Computed values

Ag2 Pt1 Zn3 (#65) by DFT-r2SCAN → density of states at the Fermi level with spin-orbit coupling 0.29 per eV per atom